{"compound": "HfGeS", "space_group": "P4/nmm", "method": "PBEsol + SOC", "temperature coefficient of resistivity at 300 K [% per K]": 0.37, "specific electrical resistance at 77 K [micro-ohm cm]": 2.9, "8 nm wire resistivity at 300 K along the best of three axes [micro-ohm cm]": 51, "current-weighted electron mean free path at 300 K [nm]": 16, "Drude scattering time τ at 300 K [fs]": 24, "electronic thermal conductivity from the Wiedemann–Franz law at 300 K [W/(m K)]": 33}
{"compound": "wurtzite-stannite Cu2ZnGeS4", "space_group": "Pmn21", "system": "electrons", "method": "HSE06 + SOC", "maximum PF/τ at 300 K [×10¹⁰ W/(m K² s)]": 7.3, "maximum PF/τ at 600 K [×10¹⁰ W/(m K² s)]": 21, "maximum PF/τ at 900 K [×10¹⁰ W/(m K² s)]": 34}